{"formula": "In5GaPSb5", "sg": "Cm", "case": "Cd substituting for In (site 1 of 5), 1 in 15", "xc": "hybrid DFT (HSE06)", "computed energy of the lowest unoccupied state relative to the highest occupied state [eV]": 0.000}
{"formula": "orthorhombic BeCd2HgTe4", "sg": "Pmm2, orthorhombic", "case": "neutral missing tellurium atom (next to 1 Be), 32-site supercell", "xc": "SCAN+rVV10", "computed largest gap near EF [eV]": 1.097, "computed energy of the lowest unoccupied state relative to the highest occupied state [eV]": 1.097}